Computed values

According to r2SCAN+rVV10, calibrated, cubic CaCu$_{3}$Fe$_{2}$Sb$_{2}$O$_{12}$ [Pn$\bar{3}$] has an antimony-121 chemical isomer shift of 7.95 mm/s.

At the r2SCAN, calibrated level, monoclinic BaSb$_{3}$ [C2/m] shows an antimony-121 chemical isomer shift of -1.31 mm/s.

According to r2SCAN+rVV10, calibrated, orthorhombic LiCoSbO$_{4}$ [Imma] has an antimony-121 chemical isomer shift of 6.68 mm/s.

At the r2SCAN+rVV10, calibrated level, monoclinic Li$_{4}$Co$_{3}$Ti$_{3}$Sb$_{2}$O$_{16}$ [Cm] shows an antimony-121 chemical isomer shift of 7.12 mm/s.

At the r2SCAN+rVV10, calibrated level, trigonal Ca$_{3}$Fe$_{3}$SbSi$_{2}$O$_{14}$ [P321] shows an antimony-121 chemical isomer shift of 8.03 mm/s.

According to r2SCAN, calibrated, Pt3Sb2 [Ibam] has an antimony-121 chemical isomer shift of 0.00 mm/s.

According to r2SCAN+rVV10, calibrated, triclinic Li$_{4}$Co$_{3}$Fe$_{3}$Sb$_{2}$O$_{16}$ [P1] has an antimony-121 chemical isomer shift of 7.44 mm/s.

According to r2SCAN, calibrated, monoclinic InSbSe$_{4}$ [P2/m] has an antimony-121 chemical isomer shift of -2.98 mm/s.